* Fe$_{4}$CoMnO$_{8}$ (space group F$\bar{4}$3m, No. 216): MACE-MPA-0 (machine-learned potential) Hill shear modulus 59.46 GPa, Hill-averaged Young's modulus 157.8 GPa, highest Gamma-point phonon wavenumber of the calculated cell 557.2 cm⁻¹, alloy formation enthalpy from the Fd$\bar{3}$m parent compounds CoFe$_{2}$O$_{4}$ and MnFe$_{2}$O$_{4}$ 12.00 meV per atom, isotropic Poisson ratio (VRH) 0.327, polycrystalline longitudinal elastic wave velocity v$_{l}$ 6.974 km/s
* Au5Bi (space group R32): LDA formation enthalpy 0.1 eV atom⁻¹